Computed values

Crystal & Symmetry & System & Theory & Result & experiment \\
\hline
sulvanite-type Cu3TaTe4 & - & - & r²SCAN & theoretical density 6.92 g/cm³; formation energy with respect to competing phases -92 meV per atom; atomization energy per atom 3.91 eV atom⁻¹ & - \\
luzonite-type InGa3P4 & - & - & r2SCAN+rVV10 & theoretical density 4.35 g/cm³; formation energy with respect to competing phases 24 meV per atom; atomization energy per atom 3.69 eV atom⁻¹ & - \\
Ba2In2Se5 & No. 61 & - & r2SCAN+rVV10 & theoretical density 5.40 g/cm³; formation energy with respect to competing phases -13 meV per atom; atomization energy per atom 4.10 eV atom⁻¹ & - \\
delafossite LaCuO2 & - & - & r²SCAN & theoretical density 5.38 g/cm³; formation energy with respect to competing phases 19 meV per atom; atomization energy per atom 5.87 eV atom⁻¹ & - \\
Co5Os3 & No. 65 & - & r²SCAN & theoretical density 15.01 g/cm³; formation energy with respect to competing phases 258 meV per atom; atomization energy per atom 5.74 eV atom⁻¹; DOS at EF 0.90 per eV per atom & - \\
LiB6C & No. 38 & - & r²SCAN & theoretical density 2.34 g/cm³; formation energy with respect to competing phases -35 meV per atom; atomization energy per atom 6.07 eV atom⁻¹ & - \\
Y2SiTe & No. 141 & - & HSE & theoretical density 5.07 g/cm³; formation energy with respect to competing phases 66 meV per atom & - \\
YbF2 & No. 136 & NSP calculation & r²SCAN & theoretical density 6.92 g/cm³; atomization energy per atom 5.18 eV atom⁻¹; DOS at EF 0.929 per eV per atom & YbF2 (cubic, Fm-3m): density = 7.985 g/cm³ \\
Pr4Ge2Cl3 & P-3m1 & - & rev-vdW-DF2 & theoretical density 5.33 g/cm³; formation energy with respect to competing phases 15 meV per atom; DOS at EF 0.31 per eV per atom & - \\
Cu2InAlTe4 & No. 82 & - & r2SCAN+rVV10 & theoretical density 5.69 g/cm³; formation energy with respect to competing phases 2 meV per atom; atomization energy per atom 3.43 eV atom⁻¹ & - \\
La3SiN & Pnma & - & GGA-PBEsol & theoretical density 6.31 g/cm³; formation energy with respect to competing phases 26 meV per atom; DOS at EF 0.86 per eV per atom & - \\
Ba2Zn & No. 139 & - & rev-vdW-DF2 & theoretical density 4.54 g/cm³; formation energy with respect to competing phases -11 meV per atom; DOS at EF 1.16 per eV per atom & - \\
TiGe2O6 & C2/c & - & r2SCAN+U & theoretical density 4.14 g/cm³; formation energy with respect to competing phases 51 meV per atom & - \\
Cs2Th2S5 & No. 64 & - & r2SCAN+rVV10 & theoretical density 5.67 g/cm³; formation energy with respect to competing phases -19 meV per atom; atomization energy per atom 5.38 eV atom⁻¹ & - \\
G-phase Ta6Fe16Si7 & - & - & r²SCAN & theoretical density 9.94 g/cm³; formation energy with respect to competing phases 54 meV per atom; atomization energy per atom 5.66 eV atom⁻¹; DOS at EF 0.55 per eV per atom & - \\
Sc7PS5 & No. 63 & - & DFT-LDA & theoretical density 3.80 g/cm³; formation energy with respect to competing phases 13 meV per atom; DOS at EF 0.63 per eV per atom & - \\